{"formula": "ordered Mg₀.₁₂₅Zn₀.₈₇₅Se", "sg": "F4̄3m", "case": "substitutional gallium on the magnesium site (GaMg), alloy with ordered site occupancies", "xc": "hybrid DFT (HSE06)", "distance from the Ga atom to its nearest neighbour, Se (charge +1) [Å]": 2.42, "displacement of the Ga atom from the lattice site (charge +1) [Å]": 0.01}